At the r2SCAN level, Au3 Ga4 In1 La2 in P-4m2, #115 shows an absorption of a small sphere in water (400 to 700 nm) of 16 μm²/μm³ and an absorption of a small sphere in water (700 to 1350 nm) of 6.6 μm²/μm³.
According to r2SCAN, Sc3RuC4 in Immm has an absorption of a small sphere in water (400 to 700 nm) of 13 μm²/μm³ and an absorption of a small sphere in water (700 to 1350 nm) of 4.0 μm²/μm³.
At the r2SCAN level, Ge2 Ru2 Tm1 in I4/mmm, #139 shows an absorption of a small sphere in water (400 to 700 nm) of 16 μm²/μm³ and an absorption of a small sphere in water (700 to 1350 nm) of 8.1 μm²/μm³.
According to r2SCAN, Ag1 S6 Zr3 in R-3, #148 has an absorption of a small sphere in water (400 to 700 nm) of 10 μm²/μm³ and an absorption of a small sphere in water (700 to 1350 nm) of 3.2 μm²/μm³.
According to r2SCAN, Fe1 Ni3 in Imm2, #44 has an absorption of a small sphere in water (400 to 700 nm) of 13 μm²/μm³ and an absorption of a small sphere in water (700 to 1350 nm) of 4.1 μm²/μm³.
According to r2SCAN, Ti2Ge in P-62m has an absorption of a small sphere in water (400 to 700 nm) of 14 μm²/μm³ and an absorption of a small sphere in water (700 to 1350 nm) of 4.0 μm²/μm³.
At the r2SCAN level, Ba2Pd6AgB in R-3m shows an absorption of a small sphere in water (400 to 700 nm) of 20 μm²/μm³ and an absorption of a small sphere in water (700 to 1350 nm) of 5.6 μm²/μm³.
At the r2SCAN level, Au1 Pd1 Sr1 in Imma, #74 shows an absorption of a small sphere in water (400 to 700 nm) of 23 μm²/μm³ and an absorption of a small sphere in water (700 to 1350 nm) of 5.1 μm²/μm³.
At the r2SCAN level, Ca1 Mg2 Zn6 in Immm, #71 shows an absorption of a small sphere in water (400 to 700 nm) of 12 μm²/μm³ and an absorption of a small sphere in water (700 to 1350 nm) of 2.8 μm²/μm³.
At the r2SCAN level, Co4 Ga5 Zn1 in P4/mmm, #123 shows an absorption of a small sphere in water (400 to 700 nm) of 14 μm²/μm³ and an absorption of a small sphere in water (700 to 1350 nm) of 5.0 μm²/μm³.
According to r2SCAN, Ag2 Ni4 Si7 in C2/m, #12 has an absorption of a small sphere in water (400 to 700 nm) of 13 μm²/μm³ and an absorption of a small sphere in water (700 to 1350 nm) of 5.2 μm²/μm³.
According to r2SCAN, Ca2 Rh4 Sn3 Zn1 in P-4m2, #115 has an absorption of a small sphere in water (400 to 700 nm) of 24 μm²/μm³ and an absorption of a small sphere in water (700 to 1350 nm) of 5.4 μm²/μm³.
According to r2SCAN, Ta7Nb5 in Cmmm has an absorption of a small sphere in water (400 to 700 nm) of 16 μm²/μm³ and an absorption of a small sphere in water (700 to 1350 nm) of 4.1 μm²/μm³.
At the r2SCAN level, Ba1 Ni2 Sn1 in R-3m, #166 shows an absorption of a small sphere in water (400 to 700 nm) of 28 μm²/μm³ and an absorption of a small sphere in water (700 to 1350 nm) of 8.4 μm²/μm³.
At the r2SCAN level, Ga5 In4 Sn1 in P4/nmm, #129 shows an absorption of a small sphere in water (400 to 700 nm) of 6.3 μm²/μm³ and an absorption of a small sphere in water (700 to 1350 nm) of 1.6 μm²/μm³.
At the r2SCAN level, CaRh2GeSi in P4/nmm shows an absorption of a small sphere in water (400 to 700 nm) of 24 μm²/μm³ and an absorption of a small sphere in water (700 to 1350 nm) of 5.0 μm²/μm³.